LiZnI5 in P1, triclinic | r2SCAN, of the electrons alone, at long wavelengths | birefringence: 0.680
CdCl2-type CdBr2 in R-3m | r2SCAN, of the electrons alone, at long wavelengths | birefringence: 0.172 | refractive index: 1.941; vs experiment: refractive index = 2.027 (at 589 nm, middle principal value)
Sr3Ru(CN)4 in P1, triclinic | r2SCAN, of the electrons alone, at long wavelengths | birefringence: 0.456 | refractive index: 2.268
ZrCl4 in Imma, orthorhombic | r2SCAN, of the electrons alone | birefringence: 0.230 | refractive index: 1.820
hexagonal La2O2S | HSE06, of the electrons alone, at long wavelengths | birefringence: 0.015 | refractive index: 2.148; vs experiment: refractive index = 2.2 (hexagonal, single crystal)
ZnBr3Cl in C2/c, monoclinic | r2SCAN, of the electrons alone, at long wavelengths | birefringence: 0.737 | refractive index: 1.980
CaLaN2H in R3m, rhombohedral | r2SCAN, of the electrons alone, at long wavelengths | birefringence: 0.173 | refractive index: 2.508
Tl3AlF6 in I4/mmm, tetragonal | HSE06, of the electrons alone, at long wavelengths | birefringence: 0.068 | refractive index: 1.686
β-ZrNBr | r2SCAN, of the electrons alone, at long wavelengths | birefringence: 0.337 | refractive index: 2.377
akimotoite (MgSiO3) in R-3 | HSE06, of the electrons alone, at long wavelengths | birefringence: 0.027 | refractive index: 1.722; vs experiment: MgSiO3 (enstatite (orthorhombic), Pbca): size of the birefringence = 0.009; MgSiO3 (clinoenstatite, P21/c): refractive index = 1.654 (at 589 nm)
Li3InTe2I2 in R-3m, rhombohedral | r2SCAN, of the electrons alone, at long wavelengths | birefringence: 0.427 | refractive index: 2.587
SmSCl in Pmmn, orthorhombic | r2SCAN, of the electrons alone, at long wavelengths | birefringence: 0.325 | refractive index: 2.094